First-principles data

formula; symmetry; system; observed; functional; remark; result
MoSe2 (molybdenum diselenide); C2/m; +2.25% biaxial strain in the (100) plane; -; vdW-DF2; -; "energy relative to the unstrained cell 10.08 meV/atom; mean in-plane stress, positive in tension 2.755 GPa"
ScGe3; P6_3/mmc; -; -; PET-OMat-S (machine-learned potential); -; lowest optical phonon at the zone centre (negative if imaginary) 51.88 cm⁻¹
WAsBi; I4/mmm; -; -; r2SCAN; -; density of states within about 0.2 eV of the Fermi level 0.670 states/eV per atom
Fe4PtPd; F-43m; -1% uniaxial strain along [001]; -; EAM (force field); -; "energy relative to the unstrained cell 0.743 meV/atom; uniaxial stress, positive in tension -1.884 GPa"
CaLa2RhO6; R-3; -; -; PBEsol; -; "density of states within about 0.2 eV of the Fermi level 0.534 states/eV per atom; spin polarisation near the Fermi level -84.45 %; shear modulus (Hill average) 44.24 GPa; Young's modulus (Hill average) 118.5 GPa; elastic constant C11 217.7 GPa; elastic constant C12 102.8 GPa"
Zr2Ge; P4/nmm; -; -; r2SCAN; -; "elastic constant C33 270.2 GPa; elastic constant C44 71.43 GPa; Poisson's ratio (Hill average) 0.283; longitudinal speed of sound in a polycrystal 5.360 km/s; transverse speed of sound in a polycrystal 2.949 km/s; elastic Debye temperature 359.6 K"
Ga5Sn2; C2/m; -; -; PBEsol; -; "density 6.771 g/cm³; mean distance to the nearest neighbour 2.811 Å; lattice constant a 8.810 Å; lattice constant b 4.996 Å; lattice constant c 6.650 Å; β of the conventional cell 100.9 °"
C5H4N2O3S2; P-1; -; -; optB88-vdW; -; calculated band gap 2.11 eV
TaNi4Al5; P4/mmm; -; -; MACE-MPA-0 (machine-learned potential); without LO-TO splitting; highest zone-center phonon frequency 336 cm-1
zinc-blende CdSe; F-43m; +0.75% uniaxial strain along [111]; unstrained CdSe (sphalerite, F-43m): band gap 1.7 eV (300 K, direct); WC; -; calculated smallest direct gap 0.364 eV
SnSi4; I-4m2; -; -; r2SCAN; -; volume 22.7 Å³/atom
TaMo2S3Se3; Cm; +1.5% biaxial strain in the (001) plane; -; v2-sregTM; -; density of states within about 0.2 eV of the Fermi level 0.335 states/eV per atom